Calculated properties

crystal	space group	theory	result
Fe-Ni-Cu compound Fe5Ni6Cu	Cmmm	r2SCAN	Fe 3d electron count per atom (filled states) 6.7; EF-referenced center of mass of the occupied Fe 3d partial DOS -3.25 eV; Ni 3d electron count per atom (filled states) 8.8; EF-referenced center of mass of the occupied Ni 3d partial DOS -2.40 eV; Cu 3d electron count per atom (filled states) 9.7; EF-referenced center of mass of the occupied Cu 3d partial DOS -3.40 eV
CrPS3	Pnma	r²SCAN+rVV10	valence-band separation Ev1 − Ev2 within the VBM spin channel 0.06 eV
Mg-Ag-In compound MgAg5In2	I4/mmm	r2SCAN	compression modulus 83 GPa
Sr2ZnGe3 (strontium zinc germanide)	Fmmm	r2SCAN	formation energy from the elements -0.58 eV per atom